DFT results

The reaction O-[C3H9Si]* + LaCp3 → O-La(C5H5)2* + [C3H9Si]C5H5 (LaCp3 = tris(cyclopentadienyl)lanthanum) at a full inhibitor layer of (dimethylamino)trimethylsilane (bound by SiMe3(NMe2) + H* → SiC3H9* + C2H7N; 2.8 per nm²), less one molecule per cell, on a-SiO<sub>2</sub> with an OH site density of 4.1 sites/nm² (1.45 nm² of surface per supercell) was studied in r2SCAN+rVV10 (remark: one patch of a glass that a learned potential made; the slab has a lower form), where its Si–C distance of the forming or breaking bond in the activated complex equals 2.45 Å, its La–O distance of the forming or breaking bond in the activated complex equals 2.79 Å, its Si–O distance of the forming or breaking bond in the activated complex equals 2.08 Å, its reacting La-C distance at the transition state, shortest of 5 equals 2.90 Å and its transition-state La···C separation, maximum of 5 reacting pairs equals 3.07 Å. Within transition-state theory on ωB97M-V//r2SCAN+rVV10, the reaction [C8H17S]* + HfCp(NMe2)3 → NMe2* + [C8H17S]Hf(C5H5)(NMe2)2 (HfCp(NMe2)3 = (cyclopentadienyl)tris(dimethylamido)hafnium) at a full inhibitor layer of 1-octanethiol (bound by OctSH + OH* → C8H17S* + H2O; 4.2 per nm²), less one molecule per cell, on a-HfO<sub>2</sub> with an OH site density of 6.7 sites/nm² (1.19 nm² periodic slab, gas held at 10 Pa) (remark: not checked against measurements; from a constrained structure, not a true saddle; one patch of a glass that a learned potential made; with estimated vibrations) is found to have an activation energy of the reaction from the adsorbed state, from the local Arrhenius slope at 250 °C of 1.07 eV, a log10 k<sub>fwd</sub> (k<sub>fwd</sub> in s⁻¹, adsorbed reactant) at 250 °C of -2.2, a decadic logarithm of the reverse reaction rate constant, k in s⁻¹, at 250 °C of 6.7 and a log10 γ (γ = reaction probability per collision) at 250 °C of -11.8. Tricarbonyl(cycloheptatriene)molybdenum adsorbed on a full inhibitor layer of bis(dimethylamino)dimethylsilane (bound by SiMe2(NMe2)2 → SiC4H12N* + C2H6N*; 1.1 per nm²), less one molecule per cell, on clean (100) surface of TiN (1.78 nm² periodic slab, gas held at 10 Pa) was studied in transition-state theory on r2SCAN+rVV10 (remark: not checked against measurements; with estimated vibrations), where its log10(equilibrium coverage) of the molecularly adsorbed species at 250 °C, as a fraction of sites and with reactions neglected equals 0.0. Within transition-state theory on r2SCAN+rVV10, the reaction HfCl4 → HfCl3* + Cl* at a full inhibitor layer of isopropanol (bound by iPrOH → C3H7O* + ½ H2; 4.0 per nm²) on clean (110) facet of W (1.48 nm² periodic slab, gas held at 10 Pa) (remark: not checked against measurements; from a constrained structure, not a true saddle; the inhibitors move aside, over an unknown barrier; the top may be a constrained point on the way into the layer; with estimated vibrations) is found to have a log10(A / s⁻¹) for the reaction from the adsorbed state at 250 °C of 11.6. Bis(ethylbenzene)molybdenum adsorbed on clean (111) facet of Cu (1.48 nm² of surface per supercell) was studied in RPBE//r2SCAN+rVV10 (remark: not checked against measurements; a structure isn't fully relaxed; crowded by its periodic images; the adsorbed molecule is an ion), where its adsorption energy of the intact molecule, negative when bound equals 0.06 eV. The reaction Ru(tmm)(CO)3 → Ru(tmm)(CO)3* (between the inhibitors; Ru(tmm)(CO)3 = tricarbonyl(trimethylenemethane)ruthenium) at a full inhibitor layer of (tert-butyl)(dimethylamino)dimethylsilane (bound by SiMe2(tBu)(NMe2) → SiC8H20N* + ½ H2; 1.9 per nm²) on bare Ru(0001) (1.57 nm² cell) was studied in rev-vdW-DF2//r2SCAN+rVV10 (remark: not checked against measurements; the inhibitors move aside, over an unknown barrier), where its reaction energy to the adsorbed products, relative to the separated reactants equals -1.21 eV.